Computed values

Task: estimate the GGA-PBEsol result for F4MgZn in I41md.
Answer: formation enthalpy -2.93 eV/atom

Task: estimate the PET-MAD-S 1.6 (machine-learned potential) result for PdTa2S4Se2 in Cm (remark: doubtful: it includes the strain energy of another functional's geometry).
Answer: formation enthalpy -0.92 eV/atom

Q: What does PET-OMAD-S (machine-learned potential) give for Cs3TlPb4Br12 in Pm?
A: The formation enthalpy is -1.30 eV/atom.

Task: estimate the r²SCAN result for MoN2Nb in P-6m2.
Answer: formation enthalpy -0.85 eV/atom

Q: What does LDA give for AuPdZn2 in Fm-3m (remark: doubtful: it includes the strain energy of another functional's geometry)?
A: The formation enthalpy is -0.37 eV/atom.

Task: estimate the rev-vdW-DF2 result for a two-dimensional structure of 2H-MoTe2 (1 layer).
Answer: formation enthalpy -0.09 eV/atom

Q: What does LDA give for Al2GaIn2Sb5 in Cm (remark: doubtful: it includes the strain energy of another functional's geometry)?
A: The formation enthalpy is -0.11 eV/atom.

Task: estimate the GGA-PBEsol result for TaNb3P4 in C2.
Answer: formation enthalpy -1.10 eV/atom